First-principles data

When the band of the Al-N stretch of NH2 bonded to Al (mixed with the motion of the slab's own bonds; one mode per cell) at the reacting site after the step N-H* + Hf(NEtMe)4 → N-Hf(NEtMe)3* + HNEtMe on AlN(101̄0) with NH₂ and H coadsorbed one per site on all first-layer Al and N atoms respectively (cell area 0.9 nm²) is calculated with r2SCAN+rVV10 (remark: noisy force constants; the product may have lower forms), the Cartesian force constant of the bonded pair projected onto the bond axis is 15.8 eV/Å² and the share of the assigned vibration in the band is 75 %.
We ran r2SCAN+rVV10 on the band of the symmetric C-H stretch of CH3 bonded to N (2 modes per cell) at the reacting site after the step O-H* + SiMe3(NMe2) → O-SiMe2(NMe2)* + CH4 on amorphous SiO2 with 4.1 OH per nm² (1.5 nm² cell) (remark: one small patch, and a learned potential made the glass; noisy force constants; the product may have lower forms) and found that its Cartesian force constant of the bonded pair projected onto the bond axis is 28.7 eV/Å².
When the band of the antisymmetric Ga-F stretch of F bonded to two Ga (mixed with the skeletal bend at Ga bonded to two F and three O; 4 modes per cell) on fluorinated β-Ga2O3(010), with 2.9 terminal F and 8.7 bridging F per nm² (cell area 1.4 nm²) is calculated with r2SCAN+rVV10 (remark: noisy force constants), the Cartesian force constant of the bonded pair projected onto the bond axis is 12.0 eV/Å² and the share of the assigned vibration in the band is 79 %.
We ran r2SCAN+rVV10 on the band of the Si-O stretch of O bonded to two In and Si (one mode per cell) at the reacting site after the step O-H* + SiMe3(NMe2) → O-SiMe3* + HNMe2 on hydroxylated bixbyite In₂O₃(111) surface with 3.4 bridging OH/nm² (cell area 1.8 nm²) (remark: noisy force constants; the product may have lower forms) and found that its Cartesian force constant of the bonded pair projected onto the bond axis is 24.8 eV/Å² and its share of the assigned vibration in the band is 69 %.